{"compound": "rhombohedral Ni3Al4", "space_group": "R-3m, No. 166", "method": "DFT-r2SCAN", "DOS within ~0.2 eV of E_F [states/eV per atom]": 0.466}
{"compound": "MnCoPd2Ni2", "space_group": "P2/m", "system": "-1.5% uniaxial strain along [010]", "method": "HISS", "remark": "doubtful: the cell isn't fully relaxed", "DOS within ~0.2 eV of E_F [states/eV per atom]": 0.313, "degree of spin polarisation around E_F [%]": -40.38, "maximum spin magnetic moment on a single atom [Bohr magnetons]": 4.237, "strain-induced change in total energy [meV/atom]": -0.613, "uniaxial stress σ (positive in tension) [GPa]": -1.295}
{"compound": "tetragonal CoPt2Ni", "space_group": "P4/mmm, No. 123", "method": "OFR2", "DOS within ~0.2 eV of E_F [states/eV per atom]": 1.115, "mean magnitude of the group velocity on the Fermi surface [10⁵ m/s]": 3.552, "degree of spin polarisation around E_F [%]": -53.22, "maximum spin magnetic moment on a single atom [Bohr magnetons]": 1.945}
{"compound": "rock-salt niobium monocarbide", "space_group": "Fm-3m, No. 225", "system": "-0.8% biaxial strain parallel to (110)", "method": "DFT-PBEsol", "DOS within ~0.2 eV of E_F [states/eV per atom]": 0.356, "mean magnitude of the group velocity on the Fermi surface [10⁵ m/s]": 8.218, "strain-induced change in total energy [meV/atom]": 2.838, "mean in-plane normal stress in the tension-positive convention [GPa]": -5.382}
{"compound": "hexagonal hafnium disulphide (HfS2)", "space_group": "P63/mmc, No. 194", "method": "DFT (LDA)", "DOS within ~0.2 eV of E_F [states/eV per atom]": 0.203}
{"compound": "rhombohedral Pb2TiBiSe6", "space_group": "R-3, No. 148", "system": "-3% biaxial strain parallel to (0001)", "method": "MS1", "DOS within ~0.2 eV of E_F [states/eV per atom]": 0.432}
{"compound": "tetragonal CaTiIrAl", "space_group": "P4/nmm, No. 129", "system": "-1.5% biaxial strain parallel to (110)", "method": "DFT (LDA)", "remark": "doubtful: the average over energy may be far from the value at the Fermi level itself, and can even change the other way", "DOS within ~0.2 eV of E_F [states/eV per atom]": 0.343}
{"compound": "Sc4AuAg2Al", "space_group": "R-3m", "method": "DFT-PBEsol", "DOS within ~0.2 eV of E_F [states/eV per atom]": 0.846, "Voigt–Reuss–Hill shear modulus [GPa]": 35.41, "Hill-averaged Young's modulus [GPa]": 94.53, "C11 [GPa]": 156.7, "C12 [GPa]": 73.48, "C13 [GPa]": 55.65}
{"compound": "tetragonal BaPbRhGe2", "space_group": "I4mm, No. 107", "method": "optB88-vdW", "DOS within ~0.2 eV of E_F [states/eV per atom]": 0.409}
{"compound": "tetragonal Ba2ScSe4", "space_group": "I4/mmm, No. 139", "method": "r²SCAN+rVV10", "remark": "doubtful: the average over energy may be far from the value at the Fermi level itself, and can even change the other way", "DOS within ~0.2 eV of E_F [states/eV per atom]": 1.028}
{"compound": "tetragonal AgNi2VS4", "space_group": "P-42m, No. 111", "system": "+2% biaxial strain parallel to (001)", "method": "rev-vdW-DF2+SOC", "DOS within ~0.2 eV of E_F [states/eV per atom]": 0.796, "maximum spin magnetic moment on a single atom [Bohr magnetons]": 0.493, "maximum absolute local orbital moment [Bohr magnetons]": 0.056}
{"compound": "LaAg2Si2", "space_group": "I4/mmm", "method": "HSE03", "DOS within ~0.2 eV of E_F [states/eV per atom]": 0.221}